Calculated properties

- Mo (molybdenum) (Im$\bar{3}$m, #229), I–vacancy complex: RPBE on rescaled r2SCAN geometries (remark: not checked against measurements; the small cell strains the interstitial, raising its energy) log₁₀ c$_{v}$ for 50% I trapping at 100 °C (c$_{v}$ in vacancies per host atom) -131.2, log₁₀ c$_{v}$ for 50% I trapping at 400 °C (c$_{v}$ in vacancies per host atom) -72.5, log₁₀ c$_{v}$ for 50% I trapping at 800 °C (c$_{v}$ in vacancies per host atom) -45.2